Calculated properties

Crystal	Symmetry	Case	Theory	Remark	Result
AlGa₅Y	P4/mmm, No. 123	-	PET-OMAD-S (machine-learned potential)	-	shear modulus (Hill average) 19.91 GPa; Young's modulus (Hill average) 54.15 GPa; elastic constant C11 100.3 GPa; elastic constant C12 34.19 GPa; elastic constant C13 52.42 GPa; elastic constant C33 105.0 GPa
(001)-oriented Rh₈Sn surface	I4/mmm, No. 139	3.8 Å thick	r²SCAN+D3(BJ)	-	surface energy 2.64 J/m²
Al₃IrTi₂	P6₃/mmc, No. 194	cobalt substituting for iridium, site fraction 1/6	PBEsol	-	substitution energy 1.08 eV
ClI₂Rh	-	nanosheet	r2SCAN	-	electron affinity 4.57 eV
TiMo4	R-3m	(0001) surface, 13.6 Å film	r2SCAN	-	work function 3.92 eV
GeRhTe3	R-3	sheet, 1 layer	rVV10	-	calculated smallest direct gap 0.832 eV
N₃Na	R-3m, No. 166	neutral sodium-site vacancy, supercell size: 32 atoms, chemical potential limit: N-rich	r²SCAN+D3(BJ)-ATM	doubtful: it includes the strain energy of another functional's geometry	defect formation energy 3.76 eV
(11-20)-oriented AlAuSr₂ surface	R3m, No. 160	6.7 Å thick	HSE06	doubtful: it includes the strain energy of another functional's geometry	surface energy 0.64 J/m²
(11-20)-oriented FeMnNiPd surface	P3m1, No. 156	6.4 Å thick	HSE06	doubtful	work function 4.04 eV
Cd₂MgSSe₂	Immm, No. 71	-	PET-OMat-S (machine-learned potential)	-	volume 21.9 Å³ per atom
Al₂B₃Ga₃P₈	P222, No. 16	neutral boron-site vacancy (site 3 of 3), 32-atom supercell, referenced to the pure elements	PET-MAD-S 1.6 (machine-learned potential)	-	defect formation energy 3.58 eV
O₄TaTi	Cmm2, No. 35	zirconium substituting for titanium (site 2 of 3), site fraction 1/6	HSE06	-	density of states within about 0.4 eV of the Fermi level 0.147 states/eV per atom; spin polarisation near the Fermi level 46.77 %; net spin moment of the cell 6 μB; largest spin moment on one atom 0.824 μB